First-principles data

Cs4InSbBr12 (space group P4/mmm)
functional: r2SCAN+rVV10
calculated band gap: 0.3 eV

Ga2PtNb (space group P4/mmm)
functional: r2SCAN
interband ε2 (0.5 eV): 26
interband ε2 (0.75 eV): 20
interband ε2 (1 eV): 22
interband ε2 (1.25 eV): 22
interband ε2 (1.5 eV): 22
interband ε2 (2 eV): 18

C6H4B2O4 (space group Pbca)
functional: r2SCAN+rVV10
nearest neighbours (C–H): 1.08 Å
nearest neighbours (H–B): 1.18 Å
nearest neighbours (C–O): 1.37 Å

InIr6La12 (space group Im-3)
functional: r2SCAN
mean Bader basin volume (La): 27.9 Å³
mean Bader basin volume (Ir): 29.4 Å³
mean Bader basin volume (In): 50.5 Å³

C18H42O2OsP2 (space group P-1)
functional: r2SCAN+rVV10
gap slope with pressure: -15.6 meV/GPa
calculated gap slope with log volume: 0.18 eV
calculated least direct gap slope with log volume: 0.17 eV
hydrostatic bulk modulus: 11.5 GPa

Na2NpSbTe4 (space group P2/m)
functional: r2SCAN+rVV10
electrons per atom (filled shells, Np 6d): 2.0
electrons per atom (filled shells, Np 5f): 4.2
band centre from the valence band top (filled shells, Np 5f): -0.62 eV
electrons per atom (filled shells, Sb 5s): 2.0
band centre from the valence band top (filled shells, Sb 5s): -8.87 eV
electrons per atom (filled shells, Sb 5p): 2.6

HgCl2·H2O (space group Cmc21)
functional: r2SCAN+rVV10 shifted to the HSE06 gap
refractive index at long wavelengths: 1.83
electronic permittivity: 3.33
refractive index at 589 nm: 1.87
birefringence at long wavelengths: 0.164
birefringence at 589 nm: 0.179
Abbe number: 23

Ag2Sr5F12 (space group C2/m)
functional: r2SCAN
volume: 17 Å³/atom